Calculated properties

r2SCAN gives BiAlBr6 (space group R-3) (remark: doubtful: two programs disagree under PBEsol) an imaginary part of the refractive index at 193 nm of 0.665.

r2SCAN gives cubic potassium niobium oxide (under uniaxial strain of +1% in the [001] direction) (remark: doubtful: two programs disagree under PBEsol) an imaginary part of the refractive index at 193 nm of 0.417.

M06-HF predicts that sodium hydrogen selenide (space group No. 12) (remark: doubtful) has an imaginary part of the refractive index at 193 nm of 0.000.

PBEsol gives Sc4FeCo (space group P4/mmm) (remark: doubtful) an imaginary part of the refractive index at 193 nm of 1.891.

PBEsol gives Cs₂GaH₄F (space group No. 123) an imaginary part of the refractive index at 193 nm of 0.840.

PBEsol gives zinc pyroarsenate (space group No. 2) an imaginary part of the refractive index at 193 nm of 0.518.

r2SCAN predicts that cubic antiperovskite Ca₃GeO (under an applied pressure of 4 GPa) (remark: doubtful: two programs disagree under PBEsol) has an imaginary part of the refractive index at 193 nm of 1.586.

N12 gives YGeTaO₆ (space group No. 149) an imaginary part of the refractive index at 193 nm of 0.660.

PBEsol gives InGaAl₈As₄P₆ (space group No. 6) an imaginary part of the refractive index at 193 nm of 2.675.

PBEsol gives V₃SnO₈ (space group No. 3) (remark: doubtful: two programs disagree under PBEsol) an imaginary part of the refractive index at 193 nm of 1.416.

PBEsol predicts that In₃GaAl₂As₆ (space group No. 8) has an imaginary part of the refractive index at 193 nm of 2.422.

PBEsol gives ScGeIO₆ (space group No. 149) (remark: doubtful: the cell's symmetry or starting geometry may have kept it from a lower structure) an imaginary part of the refractive index at 193 nm of 1.067 and a strong optical absorption onset E_onset at 10 μm⁻¹ of 1.800 eV.

PBEsol gives LiGa₂PSe₂ (space group No. 119) an imaginary part of the refractive index at 193 nm of 2.586.

PBEsol gives ZnInAsSe (space group No. 160) an imaginary part of the refractive index at 193 nm of 2.353.

PBEsol predicts that Ti₂OF₅ (space group No. 44) (remark: doubtful: two programs disagree under PBEsol) has an imaginary part of the refractive index at 193 nm of 0.598.

PBEsol gives barium orthogermanate (space group No. 139) (remark: doubtful: two programs disagree under PBEsol) an imaginary part of the refractive index at 193 nm of 1.072.